DFT results

Task: estimate the r2SCAN meta-GGA result for monoclinic lanthanum oxyorthosilicate (calculated at 600 K).
Answer: lattice thermal conductivity κ$_L$ 1.3 W/m·K, monoisotopic lattice thermal conductivity 1.3 W/m·K, lattice thermal conductivity of a polycrystal with 100 nm grains 1.2 W/m·K, lattice contribution to the thermal diffusivity 0.52 mm²/s, C$_V$/V 2.57 MJ/(m³ K) and heat-capacity-weighted anharmonic phonon linewidth as a percentage of frequency 7.7

Task: estimate the r2SCAN meta-GGA result for BaCu(PO4)F (space group P212121) (at 300 K).
Answer: κ$_L$ along a 1.4 W/m·K, b-axis lattice thermal conductivity 1.9 W/m·K and lattice part of the thermal conductivity along c 1.9 W/m·K

When Ta5Si3 (I4/mcm) is measured, the resistivity is 108 μΩ cm.
Task: estimate the r2SCAN meta-GGA result for alpha-Ta5Si3 (space group I4/mcm).
Answer: ρ(300 K) 74.0 uOhm cm

Experiment gives TiB2 (P6/mmm) a bulk modulus of 252 GPa (hexagonal, from single-crystal elastic constants).
Task: estimate the r2SCAN meta-GGA result for hexagonal titanium diboride.
Answer: dν/dP of the highest-wavenumber mode 4.2 cm-1/GPa, mode gamma of the highest-energy phonon 1.23, minimum mode Grüneisen parameter γ$_{min}$ (ω ≥ 50 cm-1) 0.92 and bulk modulus 258 GPa